DFT results

| Crystal | Symmetry | Theory | Mass density [g/cm³] | Atomisation energy per atom [eV/atom] | Density of states at the Fermi level [per eV per atom] |
|---|---|---|---|---|---|
| MgGaSbTe | R3m | r2SCAN+rVV10 | 5.18 | 3.09 | 0.043 |